GaBNP (space group C2/m), sheet, 1 layer
functional: HSE06+D3
E_vac − E_CBM: 3.6 eV